Simulation summary

Task: estimate the SevenNet-l3i5+D3(BJ) (machine-learned potential) result for a 2D form of LaOI (P4/nmm) (layer count 1).
Answer: energy of cleavage 0.29 J/m^2

Q: What does PBEsol give for the (110) surface of chalcopyrite ZnSnP2 (I-42d) (8.0 Å film)?
A: The surface energy σ is 0.79 J/m^2.